Formula; Space group; Case; Method; Formation energy E_f [eV]
ordered Mg0.5Zn0.5SiP2; I-4; neutral zinc-site vacancy, Zn-rich limit; DFT (r2SCAN); 3.69
ordered Sn0.5Ge0.5O2; P-42_1m; neutral oxygen-site vacancy, O-rich limit; hybrid DFT (HSE06); 4.19